Simulation summary

Calculations on an O atom (bonded to 1 In, 1 Ga and 2 Zn; to 1 Ga and 2 Zn without the defect; 2.83 Å from the defect) at interstitial H (charge -1; as H on metal; nearest metals In at 1.8 Å, Zn at 2.0 Å, In at 2.2 Å, In at 2.7 Å and Zn at 2.8 Å) in amorphous InGaZnO4 with DFT (r2SCAN) (remark: such values missed their lab check; a learned potential made the glass; usually not the lowest form at this charge) yield a C_Q(¹⁷O) of 3.39 MHz and an asymmetry parameter η of the electric field gradient tensor of 0.40.